First-principles data

Calculations on a zero-bias junction of FE Hf₀.₅Zr₀.₅O₂(001) (Pca2_1) with Ti-terminated TiN(111) on both sides (8 cation planes thick, ordered alloy, rock-salt TiN strained to fit the film, abrupt single-domain model, polarization counted from cubic fluorite, with W in place of all the outermost cations and 1 O added for each outermost cation at its top interface, polarized away from the top interface) with RPBE on r2SCAN+rVV10 geometries (remark: the same calculation in HSE06 missed its lab check; the film became distorted at an interface) yield an E_C − E_F at the interface that the polarisation points away from of 1.99 eV, a Φ_n (P pointing toward the interface) of 0.30 eV, a hole SBH at the interface on the tail side of the polarization vector of 2.15 eV and a hole Schottky barrier height with polarization pointing toward the interface of 3.84 eV.

Calculations on a T-phase (P4mm) BaTiO₃ (001) layer between two grounded Pt (001) contacts (N = 17 cation planes, BaO-terminated, fcc Pt with the film's in-plane lattice constant, sharp-interface single-domain model, Sr on all terminal cation sites of the top interface, P oriented from the top interface toward the bottom) with r2SCAN+rVV10 (remark: the same calculation in HSE06 missed its lab check) yield an E_C − E_F at the interface that the polarisation points away from of 0.89 eV, a Φ_n (P pointing toward the interface) of 1.16 eV, a hole SBH at the interface on the tail side of the polarization vector of 1.34 eV and a hole Schottky barrier height with polarization pointing toward the interface of 1.07 eV.

With HSE06 band edges on the r2SCAN+rVV10 line-up, we obtain for a short-circuited Al(111)/wurtzite Al₀.₈₆Sc₀.₁₄N(0001)/Al(111) capacitor (8 cation layers thick, ordered alloy with minority cations in zigzag chains, fcc Al strained to match the film, abrupt interfaces, single domain) (remark: this method missed its lab check; an electrode reconstructed) an E_C − E_F at the interface that the polarisation points away from of 1.64 eV, a Φ_n (P pointing toward the interface) of 1.89 eV, a hole SBH at the interface on the tail side of the polarization vector of 3.24 eV and a hole Schottky barrier height with polarization pointing toward the interface of 2.98 eV.

Calculations on a ferroelectric Pca2_1 ZrO₂(001) film sandwiched between Re(0001) electrodes under short-circuit conditions (thickness 8 cation layers, hcp-Re strained to the film's in-plane lattice, single domain, abrupt interfaces, cubic fluorite as the polarization reference) with PBEsol on r2SCAN+rVV10 geometries (remark: the same calculation in HSE06 missed its lab check; the electrode is strained by up to 6.0%) yield an E_C − E_F at the interface that the polarisation points away from of 1.18 eV, a Φ_n (P pointing toward the interface) of 2.01 eV, a hole SBH at the interface on the tail side of the polarization vector of 2.69 eV and a hole Schottky barrier height with polarization pointing toward the interface of 1.86 eV.

Calculations on a shorted capacitor of polar (Pca21) Hf0.5Zr0.5O2 (111) between Ir(111) electrodes (6 cation planes thick, ordered alloy, fcc Ir strained to fit the film, abrupt single-domain model, polarization counted from cubic fluorite, with 1/2 H added for each outermost cation at its top interface, polarized away from the top interface) with r2SCAN+rVV10 (remark: the same calculation in HSE06 missed its lab check) yield an E_C − E_F at the interface that the polarisation points away from of 2.21 eV, a Φ_n (P pointing toward the interface) of 2.29 eV, a hole SBH at the interface on the tail side of the polarization vector of 2.36 eV and a hole Schottky barrier height with polarization pointing toward the interface of 2.28 eV.

With HSE06 band edges on the r2SCAN+rVV10 line-up, we obtain for the short-circuited CoSi₂(111)/wz-Ga₀.₆₇Sc₀.₃₃N(0001)/CoSi₂(111) heterostructure with each electrode terminated by its Si plane (8-cation-plane film, zigzag-chain ordered alloy, fluorite CoSi₂ electrodes strained in-plane to match the film, sharp interfaces, single domain) (remark: this method missed its lab check) an E_C − E_F at the interface that the polarisation points away from of 1.19 eV, a Φ_n (P pointing toward the interface) of 1.86 eV, a hole SBH at the interface on the tail side of the polarization vector of 3.13 eV and a hole Schottky barrier height with polarization pointing toward the interface of 2.47 eV.

Calculations on a shorted capacitor of monoclinic (P21/c) HfO2 (001) between Rh(110) electrodes (8 cation planes thick, clamped to the polar phase's lattice, twofold axis a along the polar phase's long axis, fcc Rh strained to fit the film, abrupt single-domain model) with PBEsol with a finer k-mesh on r2SCAN+rVV10 geometries (remark: the same calculation in HSE06 missed its lab check) yield an electron barrier height averaged over both interfaces of 1.45 eV and a hole injection barrier averaged over the top and bottom electrodes of 2.60 eV.

With PBEsol with a finer k-mesh on r2SCAN+rVV10 geometries, we obtain for a short-circuited Mo(110)/wurtzite Al₀.₆₇Sc₀.₃₃N(0001)/Mo(110) capacitor (8 cation planes thick, ordered alloy with zigzag chains of the rarer cation, bcc Mo strained to fit the film, abrupt single-domain model, with Ru in place of the metal of the electrode's first plane at its top interface, polarized toward the top interface) (remark: the same calculation in HSE06 missed its lab check; an electrode reconstructed) an E_C − E_F at the interface that the polarisation points away from of 0.83 eV, a Φ_n (P pointing toward the interface) of 1.08 eV, a hole SBH at the interface on the tail side of the polarization vector of 2.02 eV and a hole Schottky barrier height with polarization pointing toward the interface of 1.77 eV.

Calculations on the short-circuited VN(111)/wz-Al₀.₈₆B₀.₁₄N(0001)/VN(111) heterostructure with each electrode terminated by its N plane (film thickness 8 cation layers, ordered zigzag chains of the minor cation, B1-VN constrained to the film's in-plane lattice, one domain) with r2SCAN+rVV10 (remark: the same calculation in HSE06 missed its lab check; an electrode reconstructed; an interface reacted; sensitive to spin) yield an E_C − E_F at the interface that the polarisation points away from of 3.77 eV, a Φ_n (P pointing toward the interface) of 3.59 eV, a hole SBH at the interface on the tail side of the polarization vector of 1.37 eV and a hole Schottky barrier height with polarization pointing toward the interface of 1.54 eV.

Calculations on a short-circuited Pt(111)/wurtzite AlN(0001)/Pt(111) capacitor (8 cation planes thick, fcc Pt strained to fit the film, abrupt single-domain model, with 1/3 H added for each outermost cation at its top interface, polarized toward the top interface) with LDA on r2SCAN+rVV10 geometries (remark: the same calculation in HSE06 missed its lab check; an electrode reconstructed) yield an E_C − E_F at the interface that the polarisation points away from of 3.10 eV, a Φ_n (P pointing toward the interface) of 2.94 eV, a hole SBH at the interface on the tail side of the polarization vector of 1.21 eV and a hole Schottky barrier height with polarization pointing toward the interface of 1.37 eV.

With PBEsol with a finer k-mesh on r2SCAN+rVV10 geometries, we obtain for a shorted capacitor of polar (Pca21) Hf0.5Zr0.5O2 (001) between Mo(110) electrodes (8 cation planes thick, ordered alloy, bcc Mo strained to fit the film, abrupt single-domain model, polarization counted from cubic fluorite, with Sc in place of all the outermost cations and 1/2 O removed for each outermost cation at its top interface, polarized toward the top interface) (remark: the same calculation in HSE06 missed its lab check; the film became distorted at an interface) an E_C − E_F at the interface that the polarisation points away from of 1.28 eV, a Φ_n (P pointing toward the interface) of 0.64 eV, a hole SBH at the interface on the tail side of the polarization vector of 2.75 eV and a hole Schottky barrier height with polarization pointing toward the interface of 3.38 eV.

With HSE06 band edges on the r2SCAN+rVV10 line-up, we obtain for a ferroelectric Pca2_1 ZrO₂(001) film sandwiched between Mo(110) electrodes under short-circuit conditions (8 cation planes thick, bcc Mo strained to fit the film, abrupt single-domain model, polarization counted from cubic fluorite, with 1/2 F added for each outermost cation at its top interface, polarized toward the top interface) (remark: this method missed its lab check) an E_C − E_F at the interface that the polarisation points away from of 1.82 eV, a Φ_n (P pointing toward the interface) of 1.95 eV, a hole SBH at the interface on the tail side of the polarization vector of 3.71 eV and a hole Schottky barrier height with polarization pointing toward the interface of 3.59 eV.

With HSE06 band edges on the r2SCAN+rVV10 line-up, we obtain for a ferroelectric Pca2_1 Hf₀.₅Zr₀.₅O₂(111) film sandwiched between Ru(0001) electrodes under short-circuit conditions (film 6 cation planes thick, ordered alloying, hcp Ru at the film's in-plane lattice constant, sharp monodomain, cubic fluorite reference for P, Nb monolayer substituting the top electrode's film-side first plane, polarization pointing from the bottom interface toward the top) (remark: this method missed its lab check; the film became distorted at an interface) an E_C − E_F at the interface that the polarisation points away from of 2.18 eV, a Φ_n (P pointing toward the interface) of 1.63 eV, a hole SBH at the interface on the tail side of the polarization vector of 3.57 eV and a hole Schottky barrier height with polarization pointing toward the interface of 4.12 eV.

With RPBE on r2SCAN+rVV10 geometries, we obtain for a T-phase (P4mm) PbZr₀.₅Ti₀.₅O₃ (001) layer between two grounded Au (001) contacts (16 cation planes thick, ending in (Zr,Ti)O2 below and PbO above, ordered alloy, fcc Au strained to fit the film, abrupt single-domain model, polarized toward the top interface) (remark: the same calculation in HSE06 missed its lab check; sensitive to the k-mesh) an E_C − E_F at the interface that the polarisation points away from of 1.78 eV, a Φ_n (P pointing toward the interface) of 0.74 eV, a hole SBH at the interface on the tail side of the polarization vector of 0.73 eV and a hole Schottky barrier height with polarization pointing toward the interface of 1.77 eV.

With HSE06 band edges on the r2SCAN+rVV10 line-up, we obtain for a shorted capacitor of polar (Pca21) ZrO2 (001) between W(110) electrodes (8 cation planes thick, bcc W strained to fit the film, abrupt single-domain model, polarization counted from cubic fluorite, with 1/2 H added for each outermost cation at its top interface, polarized away from the top interface) (remark: this method missed its lab check) an E_C − E_F at the interface that the polarisation points away from of 1.97 eV, a Φ_n (P pointing toward the interface) of 2.33 eV, a hole SBH at the interface on the tail side of the polarization vector of 3.59 eV and a hole Schottky barrier height with polarization pointing toward the interface of 3.22 eV.

Calculations on the short-circuited TiN(111)/wz-AlN(0001)/TiN(111) heterostructure with each electrode terminated by its Ti plane (8 cation planes thick, rock-salt TiN strained to fit the film, abrupt single-domain model, with 1/3 N added for each outermost cation at its top interface, polarized away from the top interface) with PBEsol on r2SCAN+rVV10 geometries (remark: the same calculation in HSE06 missed its lab check) yield an E_C − E_F at the interface that the polarisation points away from of 2.54 eV, a Φ_n (P pointing toward the interface) of 2.09 eV, a hole SBH at the interface on the tail side of the polarization vector of 1.67 eV and a hole Schottky barrier height with polarization pointing toward the interface of 2.11 eV.

Calculations on a shorted capacitor of polar (Pca21) Hf0.5Zr0.5O2 (001) between Rh(001) electrodes (8 cation planes thick, ordered alloy, fcc Rh strained to fit the film, abrupt single-domain model, polarization counted from cubic fluorite) with r2SCAN+rVV10 (remark: the same calculation in HSE06 missed its lab check; the electrode is strained by up to 6.2%; an electrode reconstructed) yield an E_C − E_F at the interface that the polarisation points away from of 2.15 eV, a Φ_n (P pointing toward the interface) of 2.82 eV, a hole SBH at the interface on the tail side of the polarization vector of 2.46 eV and a hole Schottky barrier height with polarization pointing toward the interface of 1.78 eV.

Calculations on a shorted capacitor of tetragonal (P42/nmc) HfO2 (100) between RuAl(110) electrodes (8 cation planes thick, clamped to the polar phase's lattice, pseudocubic indices, fourfold axis in the plane along the polar phase's long axis, CsCl-type RuAl strained to fit the film, abrupt single-domain model) with HSE06 band edges on the r2SCAN+rVV10 line-up (remark: this method missed its lab check; the film's middle turned polar) yield an electron barrier height averaged over both interfaces of 1.90 eV and a hole injection barrier averaged over the top and bottom electrodes of 4.15 eV.

Calculations on a short-circuited capacitor of tetragonal P4mm BaTiO₃ (001) between a SrO-terminated SrRuO₃(001) bottom electrode and a SrO-terminated SrVO₃(001) top electrode (17 cation planes thick, ending in TiO2, cubic perovskite SrRuO3 and cubic perovskite SrVO3 strained to fit the film, abrupt single-domain model, polarized away from the top interface) with PBEsol on r2SCAN+rVV10 geometries (remark: the same calculation in HSE06 missed its lab check; sensitive to spin; a band edge is near the Fermi level in r2SCAN+rVV10, so carriers may spill into the film) yield an E_C − E_F at the interface that the polarisation points away from of 0.38 eV, a Φ_n (P pointing toward the interface) of 0.03 eV, a hole SBH at the interface on the tail side of the polarization vector of 1.44 eV and a hole Schottky barrier height with polarization pointing toward the interface of 1.79 eV.

Calculations on a shorted capacitor of polar (Pca21) Hf0.5Zr0.5O2 (001) between Si-ended CoSi2(001) electrodes (8 cation planes thick, ordered alloy, fluorite-type CoSi2 strained to fit the film, abrupt single-domain model, polarization counted from cubic fluorite, with 1/2 O removed and 1/2 F added for each outermost cation at its top interface, polarized toward the top interface) with TASK on r2SCAN+rVV10 geometries (remark: the same calculation in HSE06 missed its lab check; the electrode is strained by up to 5.1%) yield an E_C − E_F at the interface that the polarisation points away from of 1.97 eV, a Φ_n (P pointing toward the interface) of 2.28 eV, a hole SBH at the interface on the tail side of the polarization vector of 3.35 eV and a hole Schottky barrier height with polarization pointing toward the interface of 3.05 eV.

With LDA on r2SCAN+rVV10 geometries, we obtain for the short-circuited TiN(111)/wz-Al₀.₆₇Sc₀.₃₃N(0001)/TiN(111) heterostructure with each electrode terminated by its Ti plane (8 cation planes thick, ordered alloy with zigzag chains of the minority cation, rock-salt TiN strained to the film, abrupt single-domain model, Mo replacing the metal in the electrode's first plane at the top interface, P pointing away from the top interface) (remark: the same calculation in HSE06 missed its lab check; the electrode is strained by up to 5.6%; an electrode reconstructed) an E_C − E_F at the interface that the polarisation points away from of 0.64 eV, a Φ_n (P pointing toward the interface) of 1.36 eV, a hole SBH at the interface on the tail side of the polarization vector of 2.19 eV and a hole Schottky barrier height with polarization pointing toward the interface of 1.47 eV.

Calculations on a shorted capacitor of wurtzite Al0.67Sc0.33N (0001) on Al(111) and under Ru(0001) (8 cation planes thick, ordered alloy with zigzag chains of the rarer cation, fcc Al and hcp Ru strained to fit the film, abrupt single-domain model, polarized toward the top interface) with LDA on r2SCAN+rVV10 geometries (remark: the same calculation in HSE06 missed its lab check; an electrode reconstructed) yield an E_C − E_F at the interface that the polarisation points away from of 0.81 eV, a Φ_n (P pointing toward the interface) of 1.50 eV, a hole SBH at the interface on the tail side of the polarization vector of 2.10 eV and a hole Schottky barrier height with polarization pointing toward the interface of 1.40 eV.

Calculations on a ferroelectric Pca2_1 ZrO₂(111) film sandwiched between Ru(0001) electrodes under short-circuit conditions (6 cation planes thick, hcp Ru strained to fit the film, abrupt single-domain model, polarization counted from cubic fluorite, with 1 O removed for each outermost cation at its top interface, polarized toward the top interface) with PBEsol with a finer k-mesh on r2SCAN+rVV10 geometries (remark: the same calculation in HSE06 missed its lab check) yield an E_C − E_F at the interface that the polarisation points away from of 1.28 eV, a Φ_n (P pointing toward the interface) of 1.01 eV, a hole SBH at the interface on the tail side of the polarization vector of 2.52 eV and a hole Schottky barrier height with polarization pointing toward the interface of 2.79 eV.

Calculations on a shorted capacitor of wurtzite Al0.67Sc0.33N (0001) on Mo(110) and under Ti-ended TiN(111) (8 cation planes thick, ordered alloy with zigzag chains of the rarer cation, bcc Mo and rock-salt TiN strained to fit the film, abrupt single-domain model, polarized toward the top interface) with TASK on r2SCAN+rVV10 geometries (remark: the same calculation in HSE06 missed its lab check; the top electrode is strained by up to 5.6%) yield an E_C − E_F at the interface that the polarisation points away from of 1.45 eV, a Φ_n (P pointing toward the interface) of 2.14 eV, a hole SBH at the interface on the tail side of the polarization vector of 2.60 eV and a hole Schottky barrier height with polarization pointing toward the interface of 1.90 eV.

With PBEsol on r2SCAN+rVV10 geometries, we obtain for a ferroelectric Pca2_1 Hf₀.₅Zr₀.₅O₂(001) film sandwiched between W(110) electrodes under short-circuit conditions (8 cation planes thick, ordered alloy, bcc W strained to fit the film, abrupt single-domain model, polarization counted from cubic fluorite, with 1/2 O removed for each outermost cation at its top interface, polarized toward the top interface) (remark: the same calculation in HSE06 missed its lab check) a Φ_n (P pointing toward the interface) of 0.96 eV.

Calculations on the short-circuited ZrN(111)/wz-Ga₀.₆₇Sc₀.₃₃N(0001)/ZrN(111) heterostructure with each electrode terminated by its N plane (8 cation layers, ordered alloy whose minority cations form zigzag chains, rocksalt ZrN pseudomorphic to the film, single ferroelectric domain, abrupt junctions) with HSE06 band edges on the r2SCAN+rVV10 line-up (remark: this method missed its lab check; an electrode reconstructed) yield an E_C − E_F at the interface that the polarisation points away from of 3.27 eV, a Φ_n (P pointing toward the interface) of 1.72 eV, a hole SBH at the interface on the tail side of the polarization vector of 0.98 eV and a hole Schottky barrier height with polarization pointing toward the interface of 2.52 eV.

With HSE06 band edges on the r2SCAN+rVV10 line-up, we obtain for a zero-bias junction of FE Hf₀.₅Zr₀.₅O₂(001) (Pca2_1) with Ta-terminated TaN(111) on both sides (8 cation planes thick, ordered alloy, rock-salt TaN strained to fit the film, abrupt single-domain model, polarization counted from cubic fluorite, with 1/2 O removed and 1/2 N added for each outermost cation at its top interface, polarized toward the top interface) (remark: this method missed its lab check; an electrode reconstructed; a band edge is near the Fermi level in r2SCAN+rVV10, so carriers may spill into the film; electrons in the film probably pin an interface's barrier) an E_C − E_F at the interface that the polarisation points away from of 1.37 eV, a Φ_n (P pointing toward the interface) of 0.60 eV, a hole SBH at the interface on the tail side of the polarization vector of 4.38 eV and a hole Schottky barrier height with polarization pointing toward the interface of 5.15 eV.

Calculations on a shorted capacitor of polar (Pca21) Hf0.5Zr0.5O2 (001) between Nb(001) electrodes (8 cation planes thick, ordered alloy, bcc Nb strained to fit the film, abrupt single-domain model, polarization counted from cubic fluorite) with LDA on r2SCAN+rVV10 geometries (remark: the same calculation in HSE06 missed its lab check) yield an E_C − E_F at the interface that the polarisation points away from of 1.11 eV, a Φ_n (P pointing toward the interface) of 0.85 eV, a hole SBH at the interface on the tail side of the polarization vector of 2.88 eV and a hole Schottky barrier height with polarization pointing toward the interface of 3.14 eV.

With r2SCAN+rVV10, we obtain for a shorted capacitor of wurtzite Zn0.67Mg0.33O (0001) between W(110) electrodes (8 cation planes thick, ordered alloy with zigzag chains of the rarer cation, bcc W strained to fit the film, single domain) (remark: the same calculation in HSE06 missed its lab check; the electrode is strained by up to 5.7%; an interface reacted; carriers spilled into the film in r2SCAN+rVV10, so barriers and fields reflect a pinned band edge, not the interface) an E_C − E_F at the interface that the polarisation points away from of -0.70 eV, a Φ_n (P pointing toward the interface) of 0.00 eV, a hole SBH at the interface on the tail side of the polarization vector of 2.84 eV and a hole Schottky barrier height with polarization pointing toward the interface of 2.14 eV.

Calculations on a NiAl(001)/PbZr₀.₅Ti₀.₅O₃(001)/NiAl(001) capacitor (P4mm film, Ni-terminated electrodes) under short-circuit boundary conditions (16 cation planes thick, ending in (Zr,Ti)O2 below and PbO above, ordered alloy, CsCl-type NiAl strained to fit the film, abrupt single-domain model, polarized away from the top interface) with LDA on r2SCAN+rVV10 geometries (remark: the same calculation in HSE06 missed its lab check; carriers spilled into the film in r2SCAN+rVV10, so barriers and fields reflect a pinned band edge, not the interface) yield an E_C − E_F at the interface that the polarisation points away from of 1.37 eV, a Φ_n (P pointing toward the interface) of -0.22 eV, a hole SBH at the interface on the tail side of the polarization vector of 0.99 eV and a hole Schottky barrier height with polarization pointing toward the interface of 2.59 eV.

With PBEsol on r2SCAN+rVV10 geometries, we obtain for a HfO₂(100) thin-film capacitor (tetragonal P42/nmc phase, Ir(110) electrodes, short-circuited) (8 cation planes, same lattice as the polar phase, pseudocubic indices, fourfold axis parallel to the film plane along the polar phase's long axis, fcc Ir electrodes strained onto the film, abrupt monodomain) (remark: the same calculation in HSE06 missed its lab check) an electron barrier height averaged over both interfaces of 1.88 eV and a hole injection barrier averaged over the top and bottom electrodes of 2.60 eV.

Calculations on a short-circuited Cu(111)/wurtzite Zn₀.₆₇Mg₀.₃₃O(0001)/Cu(111) capacitor (8 cation layers thick, ordered alloy with minority cations in zigzag chains, fcc Cu strained to match the film, abrupt interfaces, single domain) with RPBE on r2SCAN+rVV10 geometries (remark: the same calculation in HSE06 missed its lab check; a band edge is near the Fermi level in r2SCAN+rVV10, so carriers may spill into the film) yield an E_C − E_F at the interface that the polarisation points away from of 0.06 eV, a Φ_n (P pointing toward the interface) of 0.37 eV, a hole SBH at the interface on the tail side of the polarization vector of 1.77 eV and a hole Schottky barrier height with polarization pointing toward the interface of 1.46 eV.